[HSE06 ΔSCF on r²SCAN+rVV10 geometries] OH-terminated α-cristobalite SiO2(101) bearing 4.9 single Si–OH groups per square nanometer, C atom (in C2H5S; bonded to 2 H, C and S) of the adsorbed product of the step OH* + EtSH → SEt* + H2O, adsorbed at an areal density of 0.61/nm² (remark: not checked against measurements; the product may have lower forms): core-level C 1s binding-energy shift (relative to C bonded to 2 H, C and S in gaseous EtSH) = -0.26 eV